DFT results

Crystal	Space group	System	Method	Remark	Result
In3Sc2	P4/m, No. 83	neutral indium vacancy defect (Vac_{In}) (next to 8 In and 4 Sc), Sc-rich case, periodic cell with 30 atoms	r²SCAN+SOC	doubtful: it includes the strain energy of another functional's geometry	formation enthalpy -0.1 eV
L12 FeNi3	Pm-3m, No. 221	lead on the nickel site (Pb_{Ni}), 1 in every 24 substituted	AM05	doubtful	total magnetization of the cell 36.67 Bohr magnetons
Mo2CrCN2 (11-20)	P-6m2, No. 187	slab thickness = 4.2 Å	DFT-r2SCAN	-	γ_surf 2.9 J/m2
Pd3NbMg2	P4/mmm, No. 123	-	SG4	doubtful: it includes the strain energy of another functional's geometry	E_f -0.5 eV atom⁻¹
AgPd5Si	P4/mmm, No. 123	nickel on the palladium site (Ni_{Pd}) (12-fold site), 1 in every 20 substituted	DFT-HSE06	-	electronic density of states near the Fermi level (within about 0.4 eV) 0.322 states/eV per atom
CsMo3Te3	P63/m	(10-10) surface, 8.7 Å film	MS-PBEl	doubtful	vacuum work function 2.7 eV
AgRb2Br3Cl	Amm2, No. 38	neutral silver vacancy defect (Vac_{Ag}), simulation box of 28 atoms	DFT-HSE06	-	electronic density of states near the Fermi level (within about 0.4 eV) 0.329 states/eV per atom
Pd3MgP (010)	P21/m, No. 11	slab thickness = 3.9 Å	HSE12s	-	calculated electronic band gap 0.0 eV